First-principles data

non-crystalline Ga-Zn oxide of metal composition Ga:Zn = 1:2, O atom (bonded to 1 Ga and 3 Zn at 1.85 to 2.10 Å) (the highest in coupling of 3 such), melt-quench model no. 7, without defects
functional: r²SCAN with semicore states
remark: such values missed their lab check; a learned potential made the glass
quadrupole coupling C_Q of ¹⁷O: 2.86 MHz

non-crystalline In-Zn oxide of metal composition In:Zn = 1:2, O atom (bonded to 1 In and 3 Zn; 3.40 Å from the defect) at an O vacancy (charge 0; the missing O was bonded to 2 In and 2 Zn; nearest metals In at 1.5 Å, Zn at 1.9 Å, Zn at 2.4 Å, In at 2.5 Å and Zn at 2.9 Å)
functional: LAK on r²SCAN geometries
remark: such values missed their lab check; a learned potential made the glass; includes a lasting rearrangement of the glass; the sign means little, as η is near 1
quadrupole coupling C_Q of ¹⁷O: -2.51 MHz

non-crystalline Ga-Zn oxide of metal composition Ga:Zn = 5:1, O atom (bonded to 2 Ga and 1 Zn; 3.86 Å from the defect) at an O vacancy holding one H (charge -1; as H on metal; the missing O was bonded to 3 Ga; nearest metals Ga at 1.8 Å, Ga at 1.8 Å, Ga at 1.9 Å, Zn at 3.6 Å and Ga at 3.6 Å)
functional: LAK on r²SCAN geometries
remark: such values missed their lab check; a learned potential made the glass; metals trap two of the electrons; the sign means little, as η is near 1
quadrupole coupling C_Q of ¹⁷O: -4.72 MHz

a-In–Ga–Zn–O with cation ratio In:Ga:Zn = 3:1:1, O atom (bonded to 3 In and 1 Ga at 1.89 to 2.40 Å), melt-quench model no. 6, without defects
functional: r²SCAN with semicore states
remark: such values missed their lab check; a learned potential made the glass
quadrupole coupling C_Q of ¹⁷O: -3.15 MHz

amorphous Ga2O3, O atom (bonded to 3 Ga at 1.84 to 1.96 Å), melt-quench model no. 8, without defects
functional: r²SCAN with semicore states
remark: such values missed their lab check; a learned potential made the glass
quadrupole coupling C_Q of ¹⁷O: 3.04 MHz

amorphous In-Ga-Zn oxide (In:Ga:Zn = 1:3:2), O atom (bonded to 1 In and 2 Zn at 1.82 to 2.12 Å), defect-free, quenched sample 8
functional: r²SCAN with semicore states
remark: such values missed their lab check; a learned potential made the glass
quadrupole coupling C_Q of ¹⁷O: -2.57 MHz

non-crystalline In-Ga oxide of metal composition In:Ga = 1:5, O atom (bonded to 3 Ga; 3.23 Å from the defect) at an O vacancy holding one H (charge -1; as H on metal; the missing O was bonded to 3 Ga; nearest metals Ga at 1.4 Å, Ga at 1.9 Å, Ga at 2.0 Å, Ga at 3.2 Å and Ga at 3.5 Å)
functional: LAK on r²SCAN geometries
remark: such values missed their lab check; a learned potential made the glass; metals trap two of the electrons, and in HSE06 such forms are almost never as stable as charge +1
quadrupole coupling C_Q of ¹⁷O: 4.36 MHz

a-In–Ga–Zn–O with cation ratio In:Ga:Zn = 1:3:6, O atom (bonded to 1 Ga and 3 Zn; 3.04 Å from the defect) at an O vacancy with one H 2.5 Å away (charge -1; as H on metal; the missing O was bonded to 1 Ga and 2 Zn; the metals nearest to the vacant site are Zn at 1.3 Å, Ga at 1.7 Å, Ga at 2.8 Å, Zn at 2.9 Å and Zn at 3.4 Å)
functional: r2SCAN meta-GGA
remark: such values missed their lab check; a learned potential made the glass; metals trap two of the electrons, and in HSE06 such forms are almost never as stable as charge +1; the sign means little, as η is near 1
quadrupole coupling C_Q of ¹⁷O: 2.93 MHz
field-gradient asymmetry η: 0.91

non-crystalline In-Ga oxide of metal composition In:Ga = 2:1, O atom (bonded to 2 In and 2 Ga at 1.98 to 2.19 Å), melt-quench model no. 4, without defects
functional: LAK on r²SCAN geometries
remark: such values missed their lab check; a learned potential made the glass
quadrupole coupling C_Q of ¹⁷O: 1.72 MHz

a-In–Ga–Zn–O with cation ratio In:Ga:Zn = 4:1:1, O atom (bonded to 2 In and 2 Zn; 3.33 Å from the defect) at an O vacancy holding two H (charge +2; as one H on metal and a hydroxyl; the missing O was bonded to 4 In; nearest metals In at 2.1 Å, In at 2.3 Å, In at 2.5 Å, In at 2.6 Å and Ga at 3.3 Å)
functional: LAK on r²SCAN geometries
remark: such values missed their lab check; a learned potential made the glass
quadrupole coupling C_Q of ¹⁷O: -1.53 MHz

non-crystalline In-Zn oxide of metal composition In:Zn = 1:3, O atom (neighbours Zn at 2.05 Å (which has 4 O), In at 2.07 Å (5 O), In at 2.15 Å (5 O), In at 2.39 Å (5 O); 3.62 Å from the defect) at an O vacancy holding one H (charge -1; as H on metal; the missing O was bonded to 2 In and 2 Zn; nearest metals Zn at 1.9 Å, In at 1.9 Å, Zn at 2.1 Å, In at 2.4 Å and Zn at 2.7 Å)
functional: r2SCAN meta-GGA
remark: such values missed their lab check; a learned potential made the glass; it may ionize in a larger cell; metals trap two of the electrons, and in HSE06 such forms are almost never as stable as charge +1
quadrupole coupling C_Q of ¹⁷O: 3.23 MHz
field-gradient asymmetry η: 0.48

a-In–Ga–Zn–O with cation ratio In:Ga:Zn = 10:1:1, O atom (bonded to 3 In; 3.35 Å from the defect) at interstitial H (charge -1; as H on metal; nearest metals In at 1.9 Å, In at 2.0 Å, Zn at 2.5 Å, In at 3.0 Å and In at 3.6 Å)
functional: r2SCAN meta-GGA
remark: such values missed their lab check; a learned potential made the glass; usually not the lowest form at this charge
quadrupole coupling C_Q of ¹⁷O: 5.03 MHz
field-gradient asymmetry η: 0.76

a-In–Ga–Zn–O with cation ratio In:Ga:Zn = 2:3:1, O atom (bonded to 2 In and 1 Ga; 3.02 Å from the defect) at interstitial H (charge -1; as H on metal; nearest metals Ga at 1.9 Å, In at 1.9 Å, Ga at 3.0 Å, Ga at 3.2 Å and Ga at 3.3 Å)
functional: LAK on r²SCAN geometries
remark: such values missed their lab check; a learned potential made the glass; usually not the lowest form at this charge
quadrupole coupling C_Q of ¹⁷O: 5.03 MHz

non-crystalline In-Zn oxide of metal composition In:Zn = 5:1, O atom (bonded to 3 In; 3.06 Å from the defect) at interstitial H (charge +1; as a hydroxyl; nearest metals Zn at 2.4 Å, In at 2.6 Å, In at 2.7 Å, In at 2.8 Å and Zn at 2.8 Å)
functional: HSE06 on r²SCAN geometries
remark: such values missed their lab check; a learned potential made the glass; the sign means little, as η is near 1
quadrupole coupling C_Q of ¹⁷O: 3.19 MHz

a-In–Ga–Zn–O with cation ratio In:Ga:Zn = 2:1:2, O atom (bonded to 2 In and 2 Zn; 3.37 Å from the defect) at an O vacancy holding one H (charge -1; as H on metal; the missing O was bonded to 3 In and 1 Zn; nearest metals In at 1.8 Å, In at 2.2 Å, Zn at 2.2 Å, In at 2.3 Å and Zn at 3.7 Å)
functional: LAK on r²SCAN geometries
remark: such values missed their lab check; a learned potential made the glass; it may ionize in a larger cell; metals trap two of the electrons, and in HSE06 such forms are almost never as stable as charge +1
quadrupole coupling C_Q of ¹⁷O: -1.90 MHz

a-In–Ga–Zn–O with cation ratio In:Ga:Zn = 3:2:1, O atom (bonded to 1 In, 1 Ga and 2 Zn; 3.09 Å from the defect) at an O vacancy (charge 0; the missing O was bonded to 3 In and 1 Zn; nearest metals In at 1.9 Å, Zn at 1.9 Å, In at 2.1 Å, In at 3.2 Å and Zn at 3.5 Å)
functional: r2SCAN meta-GGA
remark: such values missed their lab check; a learned potential made the glass; it may ionize in a larger cell
quadrupole coupling C_Q of ¹⁷O: 2.39 MHz
field-gradient asymmetry η: 0.60

a-In–Ga–Zn–O with cation ratio In:Ga:Zn = 2:1:1, O atom (bonded to 3 In and 1 Zn; 2.73 Å from the defect) at an O vacancy holding one H (charge +1; as H on metal; the missing O was bonded to 1 In and 2 Ga; nearest metals Ga at 1.7 Å, Ga at 2.2 Å, In at 2.3 Å, In at 3.0 Å and Zn at 3.4 Å)
functional: HSE06 on r²SCAN geometries
remark: such values missed their lab check; a learned potential made the glass
quadrupole coupling C_Q of ¹⁷O: -0.95 MHz

non-crystalline In-Zn oxide of metal composition In:Zn = 1:5, O atom (bonded to 1 In and 3 Zn; 3.11 Å from the defect) at an O vacancy (charge +2; the missing O was bonded to 1 In and 3 Zn; nearest metals Zn at 2.0 Å, Zn at 2.2 Å, Zn at 2.5 Å, In at 2.6 Å and In at 3.3 Å)
functional: LAK on r²SCAN geometries
remark: such values missed their lab check; a learned potential made the glass
quadrupole coupling C_Q of ¹⁷O: -1.54 MHz

amorphous In-Ga oxide (In:Ga = 3:1), O atom (bonded to 4 In; 3.98 Å from the defect) (the higher in coupling of 2 such) at interstitial H (charge +1; as a hydroxyl; nearest metals In at 2.6 Å, In at 2.6 Å, In at 2.6 Å, In at 2.8 Å and In at 3.2 Å)
functional: HSE06 on r²SCAN geometries
remark: such values missed their lab check; a learned potential made the glass; includes a lasting rearrangement of the glass
quadrupole coupling C_Q of ¹⁷O: 2.28 MHz

amorphous In-Ga-Zn oxide (In:Ga:Zn = 3:1:2), O atom (bonded to 3 In and 1 Zn; 3.29 Å from the defect) at an O vacancy with one H 2.8 Å away (charge -1; as H on metal; the missing O was bonded to 2 In, 1 Ga and 1 Zn; the metals nearest to the vacant site are In at 1.5 Å, In at 2.1 Å, Zn at 2.2 Å, Ga at 2.2 Å and Ga at 3.4 Å)
functional: HSE06 on r²SCAN geometries
remark: such values missed their lab check; a learned potential made the glass; metals trap two of the electrons, and in HSE06 such forms are almost never as stable as charge +1
quadrupole coupling C_Q of ¹⁷O: 3.06 MHz

amorphous Ga-Zn oxide (Ga:Zn = 2:1), O atom (bonded to 2 Ga and 1 Zn at 1.81 to 1.92 Å), defect-free, quenched sample 7
functional: r²SCAN with semicore states
remark: such values missed their lab check; a learned potential made the glass
quadrupole coupling C_Q of ¹⁷O: 5.97 MHz

a-In–Ga–Zn–O with cation ratio In:Ga:Zn = 1:1:2, O atom (bonded to 1 In, 1 Ga and 2 Zn; 2.92 Å from the defect) at an O vacancy holding one H (charge -1; as H on metal; the missing O was bonded to 1 In, 1 Ga and 1 Zn; nearest metals Ga at 1.7 Å, In at 2.2 Å, Zn at 2.4 Å, Zn at 3.1 Å and Zn at 3.2 Å)
functional: r2SCAN meta-GGA
remark: such values missed their lab check; a learned potential made the glass; it may ionize in a larger cell; metals trap two of the electrons, and in HSE06 such forms are almost never as stable as charge +1; the sign means little, as η is near 1
quadrupole coupling C_Q of ¹⁷O: -3.37 MHz
field-gradient asymmetry η: 0.92

non-crystalline In-Ga oxide of metal composition In:Ga = 1:2, O atom (bonded to 1 In and 2 Ga; 2.84 Å from the defect) at an O vacancy (charge 0; the missing O was bonded to 2 In and 1 Ga; nearest metals Ga at 1.5 Å, In at 1.8 Å, In at 2.3 Å, Ga at 3.4 Å and Ga at 3.4 Å)
functional: r2SCAN meta-GGA
remark: such values missed their lab check; a learned potential made the glass
quadrupole coupling C_Q of ¹⁷O: 5.26 MHz
field-gradient asymmetry η: 0.24

a-InGaZnO4 obtained at a quenching rate of 3 K ps⁻¹, O atom (bonded to 1 In, 1 Ga and 2 Zn; 3.57 Å from the defect) at interstitial H (charge +1; as a hydroxyl; nearest metals Ga at 2.4 Å, Zn at 2.5 Å, In at 2.9 Å, Zn at 3.0 Å and Ga at 3.3 Å)
functional: LAK on r²SCAN geometries
remark: such values missed their lab check; a learned potential made the glass
quadrupole coupling C_Q of ¹⁷O: 3.25 MHz

non-crystalline In-Ga oxide of metal composition In:Ga = 1:1, O atom (bonded to 3 Ga; 3.95 Å from the defect) at an O vacancy holding two H (charge +2; as one H on metal and a hydroxyl; the missing O was bonded to 2 In and 2 Ga; nearest metals Ga at 2.0 Å, In at 2.3 Å, Ga at 2.3 Å, In at 3.0 Å and In at 3.3 Å)
functional: LAK on r²SCAN geometries
remark: such values missed their lab check; a learned potential made the glass
quadrupole coupling C_Q of ¹⁷O: 5.22 MHz

non-crystalline Ga-Zn oxide of metal composition Ga:Zn = 1:1, O atom (bonded to 2 Ga and 1 Zn; 3.94 Å from the defect) at an O vacancy holding two H (charge +2; as one H on metal and a hydroxyl; the missing O was bonded to 2 Ga and 1 Zn; nearest metals Ga at 1.7 Å, Ga at 1.9 Å, Zn at 2.3 Å, Zn at 2.7 Å and Ga at 3.4 Å)
functional: r2SCAN meta-GGA
remark: such values missed their lab check; a learned potential made the glass
quadrupole coupling C_Q of ¹⁷O: 5.85 MHz
field-gradient asymmetry η: 0.27

non-crystalline Ga-Zn oxide of metal composition Ga:Zn = 1:5, O atom (bonded to 1 Ga and 2 Zn; 2.92 Å from the defect) at an O vacancy holding two H (charge 0; as two H on metals; the missing O was bonded to 4 Zn; nearest metals Zn at 1.6 Å, Zn at 2.1 Å, Zn at 2.1 Å, Zn at 2.7 Å and Zn at 3.5 Å)
functional: LAK on r²SCAN geometries
remark: such values missed their lab check; a learned potential made the glass; includes a lasting rearrangement of the glass
quadrupole coupling C_Q of ¹⁷O: 5.32 MHz

amorphous In-Ga-Zn oxide (In:Ga:Zn = 5:1:6), O atom (bonded to 1 In, 1 Ga and 2 Zn; to 1 In and 3 Zn without the defect; 3.43 Å from the defect) at an O vacancy holding one H (charge +1; as H on metal; the missing O was bonded to 4 Zn; nearest metals Zn at 1.9 Å, Zn at 1.9 Å, Zn at 1.9 Å, Zn at 2.2 Å and Ga at 3.4 Å)
functional: r2SCAN meta-GGA
remark: such values missed their lab check; a learned potential made the glass
quadrupole coupling C_Q of ¹⁷O: 2.42 MHz
field-gradient asymmetry η: 0.63

a-In–Ga–Zn–O with cation ratio In:Ga:Zn = 1:4:1, O atom (bonded to 1 In and 2 Ga at 1.85 to 2.14 Å), melt-quench model no. 6, without defects
functional: LAK on r²SCAN geometries
remark: such values missed their lab check; a learned potential made the glass
quadrupole coupling C_Q of ¹⁷O: 4.83 MHz

non-crystalline In-Zn oxide of metal composition In:Zn = 1:1, O atom (bonded to 2 In and 1 Zn at 1.93 to 2.19 Å), melt-quench model no. 6, without defects
functional: LAK on r²SCAN geometries
remark: such values missed their lab check; a learned potential made the glass
quadrupole coupling C_Q of ¹⁷O: 4.77 MHz